Formula	Space group	Theory	Remark	Hole mass (harmonic mean over directions) [m_e]
Na3AgBr3I	Cm	PBEsol	doubtful	2.989